TmNiC2 in #38 by r²SCAN -> bulk modulus 178 GPa
W2N in #194 by GGA-PBEsol -> bulk modulus 377 GPa
AuIn31Te16Se32 in #8 by r²SCAN+rVV10 -> bulk modulus 18 GPa
SnMoO4 in #109 by r²SCAN -> bulk modulus 230 GPa
HgZn2S3 in #43 by r²SCAN -> bulk modulus 71 GPa
Sn5Se6 in #166 by r²SCAN+rVV10 -> bulk modulus 41 GPa
La2MgCo2 in #65 by r²SCAN -> bulk modulus 44 GPa
BaSn2Bi in #123 by r²SCAN+rVV10 -> bulk modulus 43 GPa
ZrCuSiAs in P4/nmm by r²SCAN -> bulk modulus 133 GPa
C15 LaAl2 by r²SCAN -> bulk modulus 70 GPa; vs observed: bulk modulus = 69 GPa
ordered In0.5Al0.5Sb in #115 by r²SCAN+rVV10 -> bulk modulus 52 GPa
KNaTiO3 in C2/c by r²SCAN -> bulk modulus 67 GPa
Hg6Tl in #123 by r²SCAN+rVV10 -> bulk modulus 28 GPa
ZrBi in #63 by r²SCAN -> bulk modulus 89 GPa
Co2Ta9S6 in #189 by r²SCAN+rVV10 -> bulk modulus 142 GPa
Cu8Pt(BC4N4)7(CN)4 in P-42m by r²SCAN -> bulk modulus 56 GPa
Ag8Cd4SnSi3Te8Se8 in #5 by r²SCAN+rVV10 -> bulk modulus 45 GPa
rock-salt MnTe by r²SCAN -> bulk modulus 56 GPa; vs observed: MnTe (P63/mmc): bulk modulus = 54 GPa
scheelite-type CaMoO4 by r²SCAN -> bulk modulus 85 GPa; vs observed: bulk modulus = 83 GPa
monoclinic double perovskite Sr2CaMoO6 by r²SCAN -> bulk modulus 126 GPa
Hf5Al3C in P63/mcm by r²SCAN -> bulk modulus 124 GPa
ZnCo3Fe8O16 in #8 by r²SCAN+U -> bulk modulus 190 GPa
Y4Sn2C in #139 by r²SCAN -> bulk modulus 72 GPa
Sr3GeO5 in #130 by r²SCAN -> bulk modulus 54 GPa